Q: What does r²SCAN + SOC give for p-type transport in SnPtCa$_2$O$_6$ (space group P2$_1$/c)?
A: The thermoelectric power (TEP) at 900 K with doping of 1e+18 per cubic centimetre is 736 μV/K, the thermoelectric power (TEP) at 900 K with doping of 1e+19 per cubic centimetre is 542 μV/K, the thermoelectric power (TEP) at 900 K with doping of 1e+20 per cubic centimetre is 345 μV/K and the thermoelectric power (TEP) at 900 K with doping of 1e+21 per cubic centimetre is 157 μV/K.

Task: estimate the HSE06 + SOC result for p-type transport in ZrPbS$_3$ (space group Pnma).
Answer: thermoelectric power (TEP) at 900 K with doping of 1e+18 per cubic centimetre 679 μV/K, thermoelectric power (TEP) at 900 K with doping of 1e+19 per cubic centimetre 481 μV/K, thermoelectric power (TEP) at 900 K with doping of 1e+20 per cubic centimetre 286 μV/K and thermoelectric power (TEP) at 900 K with doping of 1e+21 per cubic centimetre 116 μV/K